First-principles data

rhombohedral CrLaH₆ [R3̄m] was studied in TM, where its formation enthalpy equals -0.26 eV/atom.